{"formula": "In-Zn-O in the amorphous phase (In:Zn at. ratio 1:2)", "case": "48 Zn atoms, no defects, quench #2", "xc": "LAK on r²SCAN geometries", "remark": "such values missed their lab check; a learned potential made the glass", "⁶⁷Zn C_Q magnitude averaged over all sites [MHz]": 22.5, "mean absolute value of C_Q (e²qQ/h) for ⁶⁷Zn in the 39 ZnO4 polyhedra [MHz]": 22.6, "mean absolute value of C_Q (e²qQ/h) for ⁶⁷Zn in the 7 ZnO5 polyhedra [MHz]": 13.7}
{"formula": "amorphous InGaZnO4 generated with a cooling rate of 3 K/ps", "case": "24 Zn atoms, no defects, quench #4", "xc": "LAK on r²SCAN geometries", "remark": "such values missed their lab check; a learned potential made the glass", "⁶⁷Zn C_Q magnitude averaged over all sites [MHz]": 22.5, "mean absolute value of C_Q (e²qQ/h) for ⁶⁷Zn in the 22 ZnO4 polyhedra [MHz]": 23.0}
{"formula": "amorphous indium gallium zinc oxide with an atomic ratio of In:Ga:Zn = 3:1:2", "case": "free of defects", "xc": "HSE06 on r²SCAN geometries", "remark": "such values missed their lab check; a learned potential made the glass", "mean size of the quadrupole coupling C_Q of ⁶⁷Zn (highest of 7 quenched samples) [MHz]": 24.6, "scatter (1σ) of the mean size of the quadrupole coupling C_Q of ⁶⁷Zn (over 7 quenched samples) [MHz]": 1.9, "mean size of the quadrupole coupling C_Q of ⁷¹Ga (mean over 7 quenched samples) [MHz]": 16.0, "mean size of the quadrupole coupling C_Q of ⁷¹Ga (lowest of 7 quenched samples) [MHz]": 13.0, "mean size of the quadrupole coupling C_Q of ⁷¹Ga (highest of 7 quenched samples) [MHz]": 18.4, "scatter (1σ) of the mean size of the quadrupole coupling C_Q of ⁷¹Ga (over 7 quenched samples) [MHz]": 1.9}
{"formula": "amorphous In-Ga-Zn oxide (In:Ga:Zn = 5:1:6)", "case": "36 Zn atoms, defect-free, quenched sample 1", "xc": "LAK on r²SCAN geometries", "remark": "such values missed their lab check; a learned potential made the glass", "⁶⁷Zn C_Q magnitude averaged over all sites [MHz]": 20.8, "mean absolute value of C_Q (e²qQ/h) for ⁶⁷Zn in the 23 ZnO4 polyhedra [MHz]": 19.3, "mean absolute value of C_Q (e²qQ/h) for ⁶⁷Zn in the 11 ZnO5 polyhedra [MHz]": 18.3}